Computed values

Compound	Symmetry	Functional	Result
AgRh5S8	F-43m	r²SCAN	per-atom electron population of the occupied Ag(4d) states 9.7; centroid of the occupied Ag 4d PDOS (E_F = 0) -4.33 eV; per-atom electron population of the occupied Rh(4d) states 7.8; centroid of the occupied Rh 4d PDOS (E_F = 0) -2.92 eV; per-atom electron population of the occupied S(3p) states 4.4; centroid of the occupied S 3p PDOS (E_F = 0) -4.22 eV
Y2CoSn6	Cmmm	r²SCAN	per-atom electron population of the occupied Y(4d) states 2.2; centroid of the occupied Y 4d PDOS (E_F = 0) -2.12 eV; per-atom electron population of the occupied Co(3d) states 8.1; centroid of the occupied Co 3d PDOS (E_F = 0) -1.23 eV; per-atom electron population of the occupied Sn(5s) states 1.4; centroid of the occupied Sn 5s PDOS (E_F = 0) -7.34 eV
YAg2ScSe4	P2/m	r²SCAN	per-atom electron population of the occupied Ag(4d) states 9.9; centre of gravity of the occupied Ag 4d states with respect to the top of the valence band -3.24 eV; per-atom electron population of the occupied Y(4d) states 1.8; per-atom electron population of the occupied Sc(3d) states 1.6; per-atom electron population of the occupied Se(4p) states 4.8; centre of gravity of the occupied Se 4p states with respect to the top of the valence band -2.67 eV
SrPt4ZnSb	R-3	r²SCAN	per-atom electron population of the occupied Pt(5d) states 9.2; centroid of the occupied Pt 5d PDOS (E_F = 0) -3.30 eV; per-atom electron population of the occupied Zn(3d) states 10; centroid of the occupied Zn 3d PDOS (E_F = 0) -7.51 eV; per-atom electron population of the occupied Sb(5s) states 1.7; centroid of the occupied Sb 5s PDOS (E_F = 0) -10.03 eV